Calculations on Ag3BiSe4 [C2/m] with r²SCAN yield a largest phonon frequency in the Brillouin zone of 198 cm-1.
Calculations on cesium tetrafluoroaurate(III) (CsAuF4) [Immm] with r²SCAN yield an rms displacement of F along the a axis at 298 K of 0.203 Å, a root-mean-square displacement of fluorine atoms along b at 298 K of 0.201 Å and an rms displacement of F along c at 298 K of 0.171 Å.
Calculations on dipotassium tetrachloroplatinate (K2PtCl4) [P4/mmm] (at T = 300 K) with r²SCAN+rVV10 yield a lattice thermal conductivity κL of 0.96 W/(m·K), a lattice thermal conductivity without isotope scattering of 0.97 W/(m·K), a κph with boundary scattering for 100 nm grains of 0.78 W/(m·K), a lattice contribution to the thermal diffusivity of 0.68 mm²/s, a CV of 1.40 MJ/(m³ K) and a heat-capacity-weighted anharmonic linewidth-to-frequency ratio in percent of 5.5.
With r²SCAN+rVV10, we obtain for pyrite-type magnesium ditelluride a constant-volume specific heat capacity at 298 K of 0.257 J/g·K.